Crystal & Space group & Method & Polycrystalline transverse sound velocity [km/s] & θD from elastic constants [K] \\
\hline
Ti3TaNb2C6 & P2/m, #10 & PET-OMAD-S (machine-learned potential) & 4.522 & 683.1 \\
Al2InGaO6 & R3 & SevenNet-0 (machine-learned potential) & 4.021 & 620.8 \\
Hf2ZrVTiN5 & Imm2, #44 & PET-OMat-S (machine-learned potential) & 3.232 & 485.9 \\
Sc3InO6 & R3, #146 & MACE-MPA-0 (machine-learned potential) & 4.048 & 582.9 \\
Cd12S9Te2Se & P31m, #157 & PET-OMat-S (machine-learned potential) & 1.811 & 199.6 \\
TaNb3N4 & C2, #5 & PET-OMAD-S (machine-learned potential) & 4.348 & 652.0 \\
TaNb7C2N2 & Pm, #6 & PET-OMat-S (machine-learned potential) & 3.199 & 441.5 \\
Al2In2PAs3 & Amm2, #38 & DFT-LDA & 2.780 & 319.2 \\
Cd8TeSe7 & P3m1, #156 & PET-MAD-S 1.6+D3(BJ) (machine-learned potential) & 1.565 & 170.8 \\
GeCSi10 & Cm, #8 & PET-OMAD-S (machine-learned potential) & 4.518 & 565.5 \\
Al3GaAs2Sb2 & P3m1, #156 & PET-MAD-S 1.6 (machine-learned potential) & 2.747 & 306.7 \\
SiGe3N4O2 & P1, #1 & DFT-LDA & 4.021 & 561.2 \\
Sc2PdPtSb2 & P-4m2, #115 & r²SCAN & 2.590 & 310.4 \\
Cd3ZnHgSeTe4 & C222 & Stillinger-Weber (force field) & 1.803 & 190.2 \\
Sn3Pb3Ge6Si8 & Pm, #6 & PET-MAD-S 1.6 (machine-learned potential) & 2.453 & 274.1 \\
Mg2Zn3CdO6 & Cm, #8 & GGA-PBEsol & 2.678 & 387.6 \\
Cs2H2SeSO8 & Pc & SevenNet-0 (machine-learned potential) & 1.285 & 162.1 \\
In4SbAs3 & P-43m, #215 & PET-OMat-S (machine-learned potential) & 2.078 & 218.6 \\
AlGaPAs & Pm, #6 & GGA-PBEsol & 3.389 & 403.3 \\
Mg2Zn2SnSiO8 & Imm2, #44 & MACE-MPA-0 (machine-learned potential) & 3.428 & 515.0 \\
Y3InO6 & Pc, #7 & GGA-PBEsol & 3.284 & 460.7 \\
SnSiGe2 & Cm, #8 & r²SCAN & 3.136 & 354.7 \\
In5AlAsNSb4 & Pm, #6 & PET-OMAD-S (machine-learned potential) & 1.895 & 206.4 \\
Zn3NiTiSiO8 & R3m, #160 & CHGNet 0.3.0 (machine-learned potential) & 3.070 & 469.8 \\